InGaZnO4 (amorphous), O atom (bonded to 3 In; 2.53 Å from the defect) at an O vacancy holding one H (charge +1; as H on metal; the missing O was bonded to 3 In and 1 Ga; nearest metals In at 1.9 Å, In at 2.1 Å, Ga at 2.4 Å, In at 2.4 Å and Ga at 3.3 Å) by HSE06 on r²SCAN geometries (remark: such values missed their lab check; a learned potential made the glass; includes a lasting rearrangement of the glass) => ¹⁷O quadrupole coupling constant (C_Q) 6.08 MHz
a-In–Ga–Zn–O with cation ratio In:Ga:Zn = 10:1:1, O atom (bonded to 2 In and 1 Zn at 1.93 to 2.08 Å), defect-free, quenched sample 1 by LAK on r²SCAN geometries (remark: such values missed their lab check; a learned potential made the glass) => ¹⁷O quadrupole coupling constant (C_Q) 4.48 MHz
a-In–Ga–Zn–O with cation ratio In:Ga:Zn = 5:1:6, O atom (bonded to 4 In at 2.13 to 2.23 Å), defect-free, quenched sample 1 by LAK on r²SCAN geometries (remark: such values missed their lab check; a learned potential made the glass) => ¹⁷O quadrupole coupling constant (C_Q) 2.06 MHz
a-In–Ga–Zn–O with cation ratio In:Ga:Zn = 1:3:2, O atom (bonded to 1 In and 2 Zn; 3.97 Å from the defect) at interstitial H (charge +1; as a hydroxyl; nearest metals Zn at 2.4 Å, Zn at 2.5 Å, In at 2.6 Å, Ga at 2.6 Å and In at 2.7 Å) by LAK on r²SCAN geometries (remark: such values missed their lab check; a learned potential made the glass) => ¹⁷O quadrupole coupling constant (C_Q) 4.23 MHz